Simulation summary

CsAgAu2S2 [C2/m] / PBEsol, with HSE06's band energies / hole momentum relaxation time 16 fs / hole mobility μh along the most favorable axis, calculated with full matrix elements 70 cm²/Vs / hole DOS effective mass from the HSE06 band structure 0.50 m₀ / magnitude of the Seebeck coefficient at a hole concentration of 10¹⁸ cm⁻³ in that model 410 uV/K / p-type weighted mobility μp(md*/m0)^(3/2) 20 cm²/Vs / percentage of hole resistivity due to acoustic phonon scattering (rounded to the nearest 5%) 5 %
KMgH3 [Pm-3m] / PBEsol, with HSE06's band energies / hole momentum relaxation time 78 fs / hole mobility μh along the most favorable axis, calculated with full matrix elements 200 cm²/Vs / hole DOS effective mass from the HSE06 band structure 1.64 m₀ / p-type weighted mobility μp(md*/m0)^(3/2) 410 cm²/Vs / relative contribution of acoustic phonons to the hole resistivity 20 %
Rb2PtICl3 [Amm2] / PBEsol, with HSE06's band energies / hole momentum relaxation time 1 fs / hole mobility μh along the most favorable axis, calculated with full matrix elements 2 cm²/Vs / hole DOS effective mass from the HSE06 band structure 4.22 m₀ / magnitude of the Seebeck coefficient at a hole concentration of 10¹⁸ cm⁻³ in that model 670 uV/K / p-type weighted mobility μp(md*/m0)^(3/2) 8 cm²/Vs